Calculated properties

Calculations on an As atom (bonded to 3 H, and to Ge of the surface) of intact adsorbed AsH3 on clean Ge(100)-p(2×2) surface with asymmetric dimers (coverage 0.78 per nm²) with r2SCAN+rVV10 (remark: at best metastable, as a reacted form is lower) yield a minimum As–H bond length of 1.50 Å, a longest As-H bond distance of 1.51 Å, an adsorbate–substrate bond distance d(As–Ge) of 2.53 Å and a vertical offset Δz from the highest non-H atom of the pre-adsorption surface of 1.5 Å.
Calculations on amorphous Ru35Mo65 (melt-quenched) with PBEsol (remark: not fully relaxed; a learned potential made the glass) yield a characteristic distance from Ru to its nearest Ru neighbour of 2.59 Å, a typical distance from Ru to its nearest Mo neighbor of 2.52 Å and a characteristic distance from Mo to its nearest Mo neighbour of 2.56 Å.
Calculations on a Ga atom (bonded to 4 N at 1.92 to 1.97 Å; 3.7 Å from the defect's centre; 4.1 Å into the Al0.25Ga0.75N from the interface at the N face (000-1) of Al0.25Ga0.75N) at interstitial H (charge -1; 4.8 Å into the Al0.25Ga0.75N from the interface at the N face (000-1) of Al0.25Ga0.75N) in a stack of Al$_2$O$_3$ on (0001) Al$_{0.25}$Ga$_{0.75}$N with PBEsol ΔSCF on HSE06 geometries (remark: atoms' shifts narrowly missed their lab check; one small model of the interface; the glass has partly ordered) yield a Ga 2p core-level shift relative to the same atom in the defect-free structure of -0.43 eV, an initial-state contribution to the Ga 2p core-level shift relative to the same atom without the defect of -0.42 eV and a final-state component of the Ga 2p CLS vs. the same atom in the defect-free cell of -0.01 eV.
Calculations on an Ir-on-Zr substitution in monoclinic zirconium(IV) oxide (P2$_1$/c) (charge +3, spin 2, about C1 symmetry, nucleus: Zr with 7 O at 2.04 to 2.26 Å, 3.23 Å from the atom with the most spin) with PBEsol on HSE06 geometries (remark: not a gapped ground state in this method) yield a N↑ − N↓ in the atom's Voronoi cell of 0.004 electrons.
With r²SCAN, we obtain for C on Si's site near the interface of SiO2 on 4H-SiC(11-20) (3.8 Å into the 4H-SiC from interface 1, at a site bonded to 4 C) (remark: one site in one model; shallow levels aren't counted) a charge state stable throughout the bandgap of 4H-SiC of 0.00 e.
With LAK on r2SCAN geometries, we obtain for an O atom (bonded to 3 Ga; 3.20 Å from the defect) at an O vacancy holding two H (charge +2; as one H on metal and a hydroxyl; the missing O was bonded to 3 Ga; nearest metals Ga at 1.8 Å, Ga at 1.9 Å, Ga at 2.3 Å, Ga at 3.0 Å and Ga at 3.7 Å) in a-Ga$_2$O$_3$ (remark: such values missed their lab check; a learned potential made the glass) a NQCC C_Q for ¹⁷O of 4.35 MHz.
Calculations on a Ga atom (neighbours O at 1.83, 1.84 and 1.88 Å; H at 1.60 Å; nearest metal Ga at 3.10 Å; 1.6 Å from the defect) at an O vacancy holding one H (charge 0; as H on metal; the missing O was bonded to 2 In and 2 Ga; nearest metals Ga at 1.9 Å, Ga at 2.1 Å, In at 2.2 Å, In at 2.6 Å and Ga at 3.4 Å) in non-crystalline In-Ga oxide of metal composition In:Ga = 2:1 with HSE06 on r2SCAN geometries (remark: a learned potential made the glass; the structure isn't a minimum in HSE06; it may ionize in a larger cell; this form is never the stable one in HSE06) yield a s-projected atomic spin population (PAW sphere) of 0.018 electrons, a p-orbital spin population in the atom's PAW sphere of 0.023 electrons and a net spin of d character in the atom's projector augmented-wave sphere of 0.003 electrons.
Calculations on an O atom (bonded to H and O; donating an H bond to F) of intact adsorbed H2O2 on amorphous Al$_2$O$_3$ with a surface fluorine density of 7.2 nm⁻² (coverage 0.90 per nm²) with r2SCAN ΔSCF on r2SCAN+rVV10 geometries (remark: not checked against measurements; one small patch, and a learned potential made the glass; the surface is metastable, as it has a lower form; a bond of the surface opens; less sure, as electrons probably drifted into a level that the hole pulls down) yield an O 1s XPS chemical shift vs. O bonded to both H and O in the free H$_2$O$_2$ molecule of 0.28 eV and an O 1s final-state shift referenced to the O bonded to O and H in H$_2$O$_2$(g) of -1.32 eV.
Calculations on the reaction Al(SCH3)2* + F* + CH3SH(g) → Al(SCH3)3* + HF(g) at a top Al atom (originally bonded to 6 F) on α-AlF$_3$(01-12) at the hexacoordinated surface site (1.92 nm² cell) with RPBE//r2SCAN+rVV10 (remark: not checked against measurements; a state may be metastable) yield a ΔE$_{rxn}$ for the ligand-uptake step of 1.81 eV.
Calculations on the reaction O-H* + InCl3 → O-InCl2* + HCl (first ligand exchange) on hydroxylated m-HfO$_2$(-111) slab carrying 2.3 terminal OH and 2.3 bridging OH groups per square nanometre (1.31 nm² cell) with r2SCAN+rVV10 yield an ε$_{HOMO}$ of the starting slab relative to the vacuum level of -7.02 eV, an E$_{LUMO}$ of the slab vs. vacuum (before the step) of -2.18 eV, an E$_{HOMO}$ − E$_{vac}$ of the slab after the reaction step with any gaseous product removed of -7.00 eV and an E$_{LUMO}$ of the reacted slab vs. vacuum (any gas-phase product removed) of -3.11 eV.
With G0W0@ωB97X-D3(BJ)//ωB97X-D3(BJ), we obtain for gaseous Si(OMe)3(O2CH) (name: (formato)trimethoxysilane) a binding energy of occupied level 13 counted down from the HOMO, degenerate levels counted once of 16.8 eV, a binding energy of occupied level 14 counted down from the HOMO, degenerate levels counted once of 17.8 eV and a binding energy of occupied level 15 counted down from the HOMO, degenerate levels counted once of 18.3 eV.
With r2SCAN+rVV10, we obtain for the reaction O-MoF5* + H2O → O-MoF4(OH)* + HF (co-reactant's ligand exchange; following O-H* + MoF6 → O-MoF5* + HF; the grafted Mo is bonded to one O and one OH of the surface) on OH-terminated amorphous InGaZnO$_4$ (6.9 OH/nm²) (1.16 nm² cell) (remark: one patch of a glass that a learned potential made; the saddle may be that of another motion) a ΔE$_{ZPE}$ of the intrinsic activation barrier (adsorbed state → TS) of -0.03 eV and a zero-point vibrational energy (ZPVE) correction to the TS energy, relative to the separated reactants of 0.07 eV.
Calculations on a Pd-on-Zn substitution in ZnO (zinc monoxide) (charge -1, spin 1/2, about Cs symmetry, nucleus: O with 3 Zn at 1.90 to 1.95 Å and 1 Pd at 2.11 Å, 2.11 Å from the atom with the most spin, mean of 2 alike) with PBEsol on HSE06 geometries yield a ¹⁷O A$_{iso}$ of -4.75 MHz, an anisotropic ¹⁷O hyperfine coupling constant b (A∥ = a + 2b) of -10.9 MHz, a ¹⁷O NQCC of 1.08 MHz and a N↑ − N↓ in the atom's Voronoi cell of 0.068 electrons.
With r²SCAN, we obtain for Si self-diffusion along the Σ7 (321)[-111] symmetric tilt grain boundary in diamond-cubic Si (charge 0) (remark: not checked against measurements) a Si vacancy migration energy along [-111] of 2.47 eV, a Si vacancy migration energy along [1-45] of 2.47 eV, an E$_m$^SIA along [-111] for Si of 1.48 eV and an E$_m$^SIA along [1-45] for Si of 1.58 eV.
With transition-state theory on r2SCAN+rVV10, we obtain for one fluorine atom on suspended monolayer 1H-WS$_2$ with a single top-side sulfur vacancy (remark: not checked against measurements; bonds of the sheet break open; the atom probably desorbs more easily than it passes; rough, by a factor of ten or more; no tunnelling) a log10 k$_{pen}$ (s⁻¹), from where it lands from above, 25 °C of -91.5, a log10 of the prefactor for crossing the barrier through the sheet in s⁻¹ (from where it lands from above, 25 °C) of 12.6, a log10 k$_{pen}$ (s⁻¹), from where it lands from above, 400 °C of -33.5 and a log10 of the prefactor for crossing the barrier through the sheet in s⁻¹ (from where it lands from above, 400 °C) of 12.6.
With one-shot HSE06 on r2SCAN+rVV10 orbitals and geometries, we obtain for a Pca2_1 Hf$_{0.5}$Zr$_{0.5}$O$_2$ (101) slab in vacuum (8 cation layers) (polar axis c, Hf and Zr in alternate planes, with 3 × (O replaced by 2 F) on each face per 37 Å² cell) (remark: not checked against measurements; includes the effect of the field from its faces' net charge; it may have no barrier to the lower form; only metastable) an area-normalized excess energy ΔE/2A (average of both faces, relative to the crystal and free HF and H$_2$O at 0 K) of -0.858 J/m2 and an energy above the monoclinic bulk (space group P21/c), with HF and H$_2$O referenced to the free molecules at 0 K of -180.4 meV per cation.
Calculations on Mg and Ti co-doped wurtzite AlN (8.33% and 8.33% of cation sites, respectively) ((0001) film at -1% biaxial strain, one quasi-random Al40Mg4Ti4N48 cell, uniform polarization reversal through the layered hexagonal structure) with r2SCAN+rVV10 yield an average volume per cation in the transition-state structure of 18.73 Å³, an axial ratio c/a of the saddle-point configuration of 1.430 and a computed band-gap energy (at the transition state) of 1.4 eV.
Calculations on Si diffusion along the Σ3(112)[1-10] symmetric tilt GB in fcc Ir with PBEsol (remark: the same calculation in r2SCAN missed its lab check; may depend on the cell's width) yield a diffusion barrier of the Si interstitial or interstitialcy along [11-1] of 3.28 eV.
With r²SCAN, we obtain for H interstitial near the SiO$_2$–Si(110) interface (4.4 Å into the amorphous SiO2 from interface 1, bonded to 1 O at charge +1, bonded to 1 Si at charge -1, Fermi level at the VBM of Si, against H2 molecules) (remark: one site in one model; not checked against measurements) an E$_f$ (q = 0) of 2.26 eV.
Calculations on Cd on Ga's site next to Si on Ga's site in wurtzite GaN (P63mc) (charge +1, spin 1/2, about C1 symmetry) with r2SCAN on HSE06 geometries yield a total spin population on the Cd atoms of 0.04 electrons, a total spin population on the Ga atoms of -0.03 electrons, a total spin population on the N atoms of 1.00 electrons and a total spin population on the Si atoms of 0.00 electrons.
Calculations on an ordered monolayer of the carboxylic acid C12H24O2 (R-COOH → RCOO* + ½ H2, R = undecyl) on adsorbate-free Pt(111) surface (4.28 molecules per nm², 2 per cell) with rev-vdW-DF2 yield a number of gauche torsions along the tails, N$_g$ of 0 per cell, a ⟨N$_{bonds}$⟩ (molecule–surface) of 2 per molecule and a mean d(O_mol–Pt_surf) of 2.12 Å.
Calculations on the reaction Si-O + H2 → Si-H + H-O of one molecule with one Si-O bond in SiOₓ (amorphous, x = 1.75, cell formula Si$_{40}$O$_{70}$) (at one 1.65 Å bond picked for a low transition state, with the attacked Si bonded to 2 O and 2 Si, and the leaving O to 2 Si at an angle of 146° to the bond) with rev-vdW-DF2 on r2SCAN+rVV10 geometries (remark: the same calculation in r2SCAN+rVV10 missed its lab check on reaction energies; the glass is a bond-switching model) yield a ΔE$_r$ with respect to the isolated gas molecule and the empty glass host (exothermic if < 0) of 1.33 eV.
With ωB97M-V//ωB97X-D3(BJ), we obtain for the gas-phase dissociative ionization e⁻ + AsCl2(OiPr) → AsCl2⁺ + OiPr + 2 e⁻ (remark: not checked against measurements) a thermochemical onset at 0 K of 11.85 eV.
With r²SCAN, we obtain for HfC (Fm-3m) (in tension along [110], other stresses relaxed) (remark: past the first instability in r2SCAN) a true tensile stress σ at ε = 17.5% of 52.4 GPa, a true tensile stress σ at ε = 20% of 55.6 GPa, a true tensile stress σ at ε = 22.5% of 58.0 GPa, a true tensile stress σ at ε = 25% of 59.5 GPa, a true tensile stress σ at ε = 27.5% of 60.2 GPa and a true tensile stress σ at ε = 30% of 60.2 GPa.
Calculations on an isolated Bi adatom on the bare RuAl(110) surface with rev-vdW-DF2 yield a distance to the closest Ru atom at the transition state for the easiest surface hop of 2.67 Å, a vertical distance above the clean surface's outermost atom at the saddle of the minimum-barrier hop of 2.22 Å, a Bader charge in the transition state (TS) of the easiest hop of -0.07 e and a magnitude of the adatom's Hirshfeld spin moment at the transition state of the lowest-barrier hop of 0.00 μB.
With r²SCAN, we obtain for sulfur trapped by the aluminum vacancy in tetragonal Ru-Al compound Ru$_2$Al$_3$ (I4/mmm) (the lowest of the inequivalent Al sites, S next to 4 Ru and 5 Al, including the vacancy's formation, S taken from S2 gas, removed Al referred to the pure element) (remark: not checked against measurements) a heat of solution without zero-point correction of 0.25 eV and a solution energy E$_{sol}$ including zero-point energy of 0.29 eV.
With PBEsol, we obtain for randomly distributed substitutional Pt on Ru sites in hexagonal Ru (elemental ruthenium) (P6$_3$/mmc) (3.1 per 100 lattice sites) an rms displacement u$_{rms}$ of atoms from their lattice sites of 0.02 Å and an ε₁,max over all cells, relative to the perfect crystal at equal volume, ±2 points of 0.1 %.
With harmonic transition-state theory on rev-vdW-DF2, we obtain for the elementary step SiH$_4$* → SiH$_3$* + H* on the Si termination of NiSi$_2$(111) at 9.5 nm⁻² Cl precoverage (1.15 nm² cell) (remark: this method missed its lab check on clean surfaces' barriers; the surface itself rearranges; the layer rearranges into a higher form than its reference, and a lower one may exist) a log10 of the forward rate constant in s⁻¹ at 200 °C of -5.5, a log10 of the forward rate constant in s⁻¹ at 300 °C of -2.8, a log10 of the forward rate constant in s⁻¹ at 400 °C of -0.9, a 300 °C reverse rate constant per site at unit coverages, log10(k/s⁻¹) of 4.9 and a decadic logarithm of the reactive sticking coefficient at 300 °C in the absence of blocking by the layer of -14.5.
With r2SCAN+rVV10, we obtain for a single Al adatom on Al(111) under 1.5% of biaxial compression (remark: this method missed its lab check on metal adatoms) an adatom adsorption energy E$_{ads}$ (gas-phase atom as zero, negative if bound) of -2.732 eV.
Calculations on an ordered monolayer of the alkyne C20H38 (R-C≡CH → RCC* + ½ H2, R = octadecyl) on bare NiAl(110) (3.46 molecules per nm², 2 per cell) with optB88-vdW on rev-vdW-DF2 geometries (remark: not checked against measurements; noisy by about 0.05 eV) yield a work function of the unfunctionalized surface of 4.90 eV.
With B3LYP-D4/C-PCM with no outer waters, we obtain for the aqueous [Cu(C$_9$H$_6$NO)(H$_2$O)] complex (distorted T-shaped, singlet, ligand bound by 1 phenolic O and 1 ring N; ligand, in any protonation state: 8-hydroxyquinolinate) a r(Cu–N_ring) of 1.953 Å, a bond length from Cu to the phenolic O of the ligand of 2.173 Å and a r(Cu–O$_{water}$) of 1.972 Å.
With HSE06 at r2SCAN's lattice, we obtain for the Si-C pair ($\mathrm{Si_{C}}$–$\mathrm{C_{Si}}$) in 4H-carborundum (P6$_3$mc) (4H polytype, charge +1, Cs symmetry, local vibrational mode: the highest of 5) (remark: may lie within the host's longitudinal optical band) a vibrational wavenumber in the harmonic approximation using a cell with 96 sites and a single k point of 981 cm-1.